DFT results

optB88-vdW//rev-vdW-DF2 run on SiH3CH3* → SiH2CH3* + H* elementary reaction on Si-terminated PtSi ((011) facet, axes b < a < c) with an Cl precoverage of 6.3 per nm², 1.58 nm² cell (remark: the same calculation in rev-vdW-DF2 missed its lab check on clean surfaces' barriers; the surface itself rearranges; it binds differently on the clean surface) finished: difference in gas-referenced transition-state energy between the covered and clean surfaces (covered − clean) = 0.26 eV
optB88-vdW//rev-vdW-DF2 run on reaction Ir(MeCp)(cod)* → Ir(cyclo[C(CH2)CHCHCHCH])(cod)* + H* on Ir(211) precovered with 1.1 (MeCp) per nm², 1.82 nm² cell, cod: 1,5-cyclooctadiene (remark: the same calculation in rev-vdW-DF2 missed its lab check on clean surfaces' barriers; it binds differently on the clean surface) finished: difference in gas-referenced transition-state energy between the covered and clean surfaces (covered − clean) = 0.46 eV
optB88-vdW//rev-vdW-DF2 run on surface reaction Ru(dmbd)(CO)3* -> Ru(CH3C(CH)C(CH2)CH3)(CO)3* + H* over the (0001) facet of Ru precovered with 3.8 CO per nm², 1.59 nm² cell, dmbd: 2,3-dimethylbutadiene (remark: the same calculation in rev-vdW-DF2 missed its lab check on clean surfaces' barriers; the clean surface's value is doubtful) finished: difference in gas-referenced transition-state energy between the covered and clean surfaces (covered − clean) = 0.00 eV
r²SCAN+rVV10//rev-vdW-DF2 run on reaction Si3H8* + Cl* → SiH3SiH2SiH2* + HCl* on Ni-terminated δ-Ni2Si(100) (axes b < a < c) precovered with 5.7 Cl per nm², 1.05 nm² cell (remark: the same calculation in rev-vdW-DF2 missed its lab check on clean surfaces' barriers; the barrier may be too high, as the path starts above the reactants' lowest state; the layer rearranges into a higher form than its reference, and a lower one may exist; close to its periodic image, so may depend on the cell's size; the clean surface's value is doubtful) finished: difference in gas-referenced transition-state energy between the covered and clean surfaces (covered − clean) = 2.69 eV
optB88-vdW//rev-vdW-DF2 run on dissociation of adsorbed SiCl4 into SiCl3* and Cl* on Si-terminated Mo3Si(110) bearing 3.0 CO per nm², 1.35 nm² cell (remark: the same calculation in rev-vdW-DF2 missed its lab check on clean surfaces' barriers; DFT didn't follow the whole path; the clean surface's value is doubtful) finished: difference in gas-referenced transition-state energy between the covered and clean surfaces (covered − clean) = 0.02 eV
rev-vdW-DF2 run on dissociation step Si3H8(a) → SiH3SiH2(a) + SiH3(a) on the Si-terminated TaSi2(10-12) slab with extra Si preadsorbed at an areal density of 11.8 nm⁻², 1.53 nm² cell (remark: this method missed its lab check on clean surfaces' barriers; it binds differently on the clean surface; the clean surface's value is doubtful) finished: difference in gas-referenced transition-state energy between the covered and clean surfaces (covered − clean) = 1.55 eV
optB88-vdW//rev-vdW-DF2 run on N2H4* → 2 NH2* on Cp-precovered Rh(111) (1.3 Cp/nm²), 1.57 nm² cell (remark: the same calculation in rev-vdW-DF2 missed its lab check on clean surfaces' barriers; the clean surface's cell may differ in width) finished: difference in gas-referenced transition-state energy between the covered and clean surfaces (covered − clean) = 0.21 eV
optB88-vdW//rev-vdW-DF2 run on reaction Co(EtCp)2* → Co(cyclo[C(CHCH3)CHCHCHCH])(EtCp)* + H* on Si-terminated CoSi2(111) precovered with 4.0 CH3 per nm², 1.49 nm² cell (remark: the same calculation in rev-vdW-DF2 missed its lab check on clean surfaces' barriers) finished: difference in gas-referenced transition-state energy between the covered and clean surfaces (covered − clean) = 0.23 eV
rev-vdW-DF2 run on reaction AlH(CH3)2* → AlH(CH3)* + CH3* on Al-terminated RuAl(100) precovered with 2.5 (EtCp) per nm², 1.61 nm² cell (remark: this method missed its lab check on clean surfaces' barriers; the barrier may be too high, as the path starts above the reactants' lowest state; the layer rearranges into a higher form than its reference, and a lower one may exist; the search may have missed a lower arrangement of the layer; the barrier may be too low, as DFT didn't follow the whole path; the clean surface's cell may differ in width) finished: difference in gas-referenced transition-state energy between the covered and clean surfaces (covered − clean) = 1.67 eV
optB88-vdW//rev-vdW-DF2 run on decomposition of surface-bound MoCl5 to surface-bound MoCl4 and Cl on Mo(321) with 7.2 coadsorbed CH3 per nm², 1.11 nm² cell (remark: the same calculation in rev-vdW-DF2 missed its lab check on clean surfaces' barriers; the layer rearranges into a higher form than its reference, and a lower one may exist; the search may have missed a lower arrangement of the layer; the clean surface's value is doubtful) finished: difference in gas-referenced transition-state energy between the covered and clean surfaces (covered − clean) = 4.61 eV
optB88-vdW//rev-vdW-DF2 run on the reaction AlH3(N(CH3)3)* → AlH2(N(CH3)3)* + H* on Al-terminated Al3Ta(110) precovered with 7.2 CH3 per nm², 1.4 nm² cell (remark: the same calculation in rev-vdW-DF2 missed its lab check on clean surfaces' barriers; the layer has a lower arrangement that the search missed; only an estimate, as no saddle converged; the clean surface's value is doubtful) finished: difference in gas-referenced transition-state energy between the covered and clean surfaces (covered − clean) = 0.39 eV
RPBE//rev-vdW-DF2 run on reaction Ti(CH3)2Cp2* + H* → Ti(CH3)Cp2* + CH4* on Si-terminated C54-TiSi2(111) precovered with 13.2 H per nm², 1.82 nm² cell (remark: the layer has a lower arrangement that the search missed; the surface itself rearranges; the search may have missed a lower arrangement of the layer; may include a further rebuilding of the surface; only an estimate, as no saddle converged; the clean surface's cell may differ in width) finished: difference in gas-referenced transition-state energy between the covered and clean surfaces (covered − clean) = 0.14 eV
RPBE//rev-vdW-DF2 run on reaction Co(iPr-amd)2* → Co(iPr-amd)* + iPr-amd* on Co/Si-terminated CoSi(100) precovered with 10.2 H per nm², 1.56 nm² cell, iPr-amd: N,N'-diisopropylacetamidinate (remark: the clean surface was searched harder than the layer; only an estimate, as no saddle converged; may be bound too weakly, as this method favours another spin; the clean surface's value is doubtful; it binds differently on the clean surface; the top lies below the separated reactants or products) finished: difference in gas-referenced transition-state energy between the covered and clean surfaces (covered − clean) = 1.75 eV
r²SCAN+rVV10//rev-vdW-DF2 run on reaction Al(CH3)2Cl* → Al(CH3)Cl* + CH3* on Al/Sc-terminated Al3Sc(111) precovered with 2.5 (MeCp) per nm², 2.03 nm² cell (remark: the same calculation in rev-vdW-DF2 missed its lab check on clean surfaces' barriers; the surface itself rearranges; the layer rearranges into a higher form than its reference, and a lower one may exist; may include a further rebuilding of the surface; the clean surface's cell may differ in width) finished: difference in gas-referenced transition-state energy between the covered and clean surfaces (covered − clean) = 0.66 eV
optB88-vdW//rev-vdW-DF2 run on surface step Rh(C2H4)2(ads) → Rh(C2H4)(ads) + C2H4(ads) on Al/Rh-terminated RhAl(110) with a preadsorbed Al(CH3) coverage of 4.0 nm⁻², 1.01 nm² cell (remark: the same calculation in rev-vdW-DF2 missed its lab check on clean surfaces' barriers) finished: difference in gas-referenced transition-state energy between the covered and clean surfaces (covered − clean) = -0.54 eV
rev-vdW-DF2 run on SiCl3–H bond-breaking step SiHCl3* → SiCl3* + H* on Si-terminated t-MoSi2(112) with 1.8 C6H6 nm⁻² preadsorbed, 1.65 nm² cell (remark: this method missed its lab check on clean surfaces' barriers; only an estimate, as no saddle converged; the clean surface's cell may differ in width) finished: difference in gas-referenced transition-state energy between the covered and clean surfaces (covered − clean) = -0.21 eV